Q: What does DFT (r2SCAN) give for Ga4Mo2Ti5Hf (C2/m, #12) (+2.4% equibiaxial strain in (001), other strain components zero)?
A: The density of states within about 0.4 eV of the Fermi level is 0.554 states/eV per atom, the energy relative to the unstrained cell is 18.45 meV/atom and the mean in-plane stress, positive in tension is 7.259 GPa.

Q: What does TM give for Ta2NbTiS8 (Pmm2)?
A: The density of states within about 0.4 eV of the Fermi level is 0.565 states/eV per atom, the spin polarisation near the Fermi level is 7.99 % and the largest spin moment on one atom is 0.297 μB.

Q: What does AM05 give for MgIrNiGa (I-4m2)?
A: The density of states within about 0.4 eV of the Fermi level is 0.394 states/eV per atom.

Task: estimate the DFT (r2SCAN) result for AlPt (P4/nmm, #129).
Answer: density of states within about 0.4 eV of the Fermi level 0.264 states/eV per atom

Q: What does r2SCAN+rVV10 give for Cr2Ta (I41/amd, #141)?
A: The density of states within about 0.4 eV of the Fermi level is 0.961 states/eV per atom.

Q: What does DFT (PBEsol) give for L12 CrNi3 (Pm-3m)?
A: The density of states within about 0.4 eV of the Fermi level is 1.208 states/eV per atom, the spin polarisation near the Fermi level is 65.32 % and the largest spin moment on one atom is 2.019 μB.

Q: What does DFT (LDA) give for GaInNi4Ti6 (I4/mmm, #139)?
A: The density of states within about 0.4 eV of the Fermi level is 1.126 states/eV per atom.

Task: estimate the AM05 result for HfCrAs2 (P-3m1, #164) (under biaxial strain of +2% in the (0001) plane).
Answer: density of states within about 0.4 eV of the Fermi level 0.512 states/eV per atom and largest spin moment on one atom 2.838 μB

Task: estimate the optB88-vdW result for GaAl2Zn3Ir6 (Immm, #71).
Answer: density of states within about 0.4 eV of the Fermi level 0.296 states/eV per atom

Task: estimate the optB88-vdW result for ordered Sr0.5Ca0.5Ge (Amm2, #38).
Answer: density of states within about 0.4 eV of the Fermi level 0.409 states/eV per atom and energy of mixing from SrGe and CaGe in the Cmcm structure 13.53 meV/atom

Task: estimate the DFT (PBEsol) result for Zr3P4 (I-43d).
Answer: density of states within about 0.4 eV of the Fermi level 0.241 states/eV per atom, shear modulus (Hill average) 83.98 GPa, Young's modulus (Hill average) 211.0 GPa, elastic constant C11 258.8 GPa, elastic constant C12 86.77 GPa and elastic constant C44 82.64 GPa

Q: What does DFT (r2SCAN) give for A15 iron (Pm-3n, #223)?
A: The density of states within about 0.4 eV of the Fermi level is 0.684 states/eV per atom, the spin polarisation near the Fermi level is -62.07 %, the highest zone-centre vibration of the computed cell is 384.9 cm⁻¹ and the largest spin moment on one atom is 2.819 μB.
In the lab, Fe (γ, Fm-3m) shows an ordered moment of 0.7 μB (for Fe, neutron diffraction).

Task: estimate the r2SCAN+D3(BJ)-ATM result for VScO3 (R3c, #161).
Answer: density of states within about 0.4 eV of the Fermi level 0.259 states/eV per atom, spin polarisation near the Fermi level 100 %, largest spin moment on one atom 1.613 μB and energy of mixing from V2O3 and Sc2O3 in the R-3c structure 17.15 meV/atom

Task: estimate the LAK result for TlMoHf2 (Cmmm, #65).
Answer: density of states within about 0.4 eV of the Fermi level 0.476 states/eV per atom

Q: What does DFT (LDA) give for In4P3Te (Pm-3m, #221)?
A: The density of states within about 0.4 eV of the Fermi level is 0.380 states/eV per atom.

Q: What does hybrid DFT (HSE06) give for Zn4AgInLa6 (I4/mmm, #139) (-2.4% [001] uniaxial strain)?
A: The density of states within about 0.4 eV of the Fermi level is 0.805 states/eV per atom.